First-principles data

La2H3 (space group P-3m1); r2SCAN+rVV10, from the Fermi surface; average plasma frequency ωp: 3.04 eV
Fe2BeSi (space group P4/mmm); r2SCAN, from the Fermi surface; average plasma frequency ωp: 5.39 eV
tetragonal YC2; r2SCAN+rVV10, from the Fermi surface; average plasma frequency ωp: 6.84 eV
Zr4PSBr4 (space group Pm); a sum over the Fermi surface (r2SCAN on LDA's structure, without spin-orbit coupling); average plasma frequency ωp: 3.78 eV; plasma frequency maximized over polarization directions: 4.65 eV; root-mean-square Fermi speed ⟨v_F²⟩^(1/2): 6.72 10⁵ m/s; ρλ product: 24.4 10⁻¹⁶ Ω m²; ρ0λ along the optimal transport axis: 15.9 10⁻¹⁶ Ω m²; spin polarization P of the electric current (P < 0 for minority spin): 0.0 %
YCCl (space group P21/c); r2SCAN+rVV10, from the Fermi surface; average plasma frequency ωp: 2.46 eV
ScAuSi (space group P-6m2); r2SCAN, from the Fermi surface; average plasma frequency ωp: 1.47 eV
ZrNiGa (space group P-62m); r2SCAN, from the Fermi surface; average plasma frequency ωp: 2.86 eV
ThCr2Si2-type LaNi2As2; r2SCAN, from the Fermi surface; average plasma frequency ωp: 4.25 eV
NiCuBe2 (space group P4/mmm); r2SCAN, from the Fermi surface; average plasma frequency ωp: 6.83 eV
ScNi3B2 (space group Imma); r2SCAN, from the Fermi surface; average plasma frequency ωp: 3.54 eV
Nb6Cu4Ga3 (space group P2_12_12_1); r2SCAN, from the Fermi surface; average plasma frequency ωp: 1.24 eV
KAg6BiO8 (space group Pm-3); r2SCAN, from the Fermi surface; average plasma frequency ωp: 2.81 eV
Re2Cu8Al5 (space group I4/mmm); r2SCAN+rVV10, from the Fermi surface; average plasma frequency ωp: 4.98 eV
NiBi6Br (space group Cm); r2SCAN+rVV10, from the Fermi surface; average plasma frequency ωp: 2.24 eV
VMnGe (space group F-43m); r2SCAN, from the Fermi surface; average plasma frequency ωp: 4.12 eV
K6Au3S2 (space group Immm); r2SCAN, from the Fermi surface; average plasma frequency ωp: 2.75 eV